Ba2TlNbO6 (C2/m)
functional: rev-vdW-DF2
remark: doubtful: it includes the strain energy of another functional's geometry
relative total energy (I4/m phase taken as zero): 0.070 meV per atom